Simulation summary

Crystal	Symmetry	Theory	Calculated E_gap [eV]
monoclinic Li4H3O3I	P21/m	HSE06@PBE	5.45